DFT results

When Zn at the (11-21)[1-100] symmetric tilt grain boundary in hcp Ru (substituting for Ru, 4.77 solute atoms per nm²) is calculated with r2SCAN (remark: the solute changed the boundary's structure), the shortest Zn–Ru interatomic distance is 2.47 Å, the net atomic charge of the Zn solute from Bader analysis is 0.33 e and the GB expansion along the plane normal, referenced to the clean GB is -0.04 Å.